Computed values

Ni₃Mo₂O₁₁Se (P1̄, No. 2); r2SCAN+U shifted to the HSE06 gap; photon energy at which the direct absorption coefficient reaches 1 μm⁻¹ 3.96 eV; calculated absorption onset energy minus bandgap 0.43 eV; photon energy at which the direct absorption coefficient reaches 10 μm⁻¹ 4.32 eV; direct contribution to the absorption coefficient at 589 nm 0.00 per μm; ideal solar cell efficiency for a 0.5 μm thick absorber with direct absorption only 0.1 %
HfNiBi₂O₆ (P2₁/c, No. 14); r2SCAN+U shifted to the HSE06 gap; photon energy at which the direct absorption coefficient reaches 1 μm⁻¹ 3.98 eV; calculated absorption onset energy minus bandgap 0.08 eV; photon energy at which the direct absorption coefficient reaches 10 μm⁻¹ 4.29 eV; direct contribution to the absorption coefficient at 589 nm 0.00 per μm; ideal solar cell efficiency for a 0.5 μm thick absorber with direct absorption only 0.0 %
Na2Tl2B10O17 (C2/c); r2SCAN shifted to the HSE06 gap + SOC; photon energy at which the direct absorption coefficient reaches 1 μm⁻¹ 5.51 eV; calculated absorption onset energy minus bandgap 0.14 eV; photon energy at which the direct absorption coefficient reaches 10 μm⁻¹ 5.78 eV; direct contribution to the absorption coefficient at 589 nm 0.00 per μm; ideal solar cell efficiency for a 0.5 μm thick absorber with direct absorption only 0.0 %
SrTlPO₄ (P2₁/m, No. 11); r2SCAN+rVV10 shifted to the HSE06 gap; photon energy at which the direct absorption coefficient reaches 1 μm⁻¹ 5.50 eV; calculated absorption onset energy minus bandgap 0.02 eV; photon energy at which the direct absorption coefficient reaches 10 μm⁻¹ 5.74 eV; direct contribution to the absorption coefficient at 589 nm 0.00 per μm; ideal solar cell efficiency for a 0.5 μm thick absorber with direct absorption only 0.0 %
TlAcTa2O7 (P4/mmm); r2SCAN shifted to the HSE06 gap; photon energy at which the direct absorption coefficient reaches 1 μm⁻¹ 4.97 eV; calculated absorption onset energy minus bandgap 1.24 eV; photon energy at which the direct absorption coefficient reaches 10 μm⁻¹ 5.57 eV; direct contribution to the absorption coefficient at 589 nm 0.00 per μm; ideal solar cell efficiency for a 0.5 μm thick absorber with direct absorption only 0.0 %
GdNaF₄ (I4₁/amd, No. 141); r2SCAN shifted to the HSE06 gap; photon energy at which the direct absorption coefficient reaches 1 μm⁻¹ 9.22 eV; calculated absorption onset energy minus bandgap 0.20 eV; photon energy at which the direct absorption coefficient reaches 10 μm⁻¹ 9.45 eV; direct contribution to the absorption coefficient at 589 nm 0.00 per μm; ideal solar cell efficiency for a 0.5 μm thick absorber with direct absorption only 0.0 %
BaGe₇N₁₀ (Pc, No. 7); r2SCAN shifted to the HSE06 gap; photon energy at which the direct absorption coefficient reaches 1 μm⁻¹ 4.07 eV; calculated absorption onset energy minus bandgap 0.25 eV; photon energy at which the direct absorption coefficient reaches 10 μm⁻¹ 5.13 eV; direct contribution to the absorption coefficient at 589 nm 0.00 per μm; ideal solar cell efficiency for a 0.5 μm thick absorber with direct absorption only 0.0 %
C₁₅H₁₈O₃ (C2, No. 5); r2SCAN+rVV10 shifted to the HSE06 gap; photon energy at which the direct absorption coefficient reaches 1 μm⁻¹ 3.75 eV; calculated absorption onset energy minus bandgap 0.68 eV; photon energy at which the direct absorption coefficient reaches 10 μm⁻¹ 4.56 eV; direct contribution to the absorption coefficient at 589 nm 0.00 per μm; ideal solar cell efficiency for a 0.5 μm thick absorber with direct absorption only 0.9 %